First-principles data

DFT (r2SCAN) predicts that ordered Sc-for-Ga substitution (1 per 8 Ga sites) in GaAs (F-43m, #216) (cell formula Ga7ScAs8, SG F-43m, charge 0) (remark: good to about 1 Å³) has a volume change per Sc atom relative to the pure host of 12.7 Å3.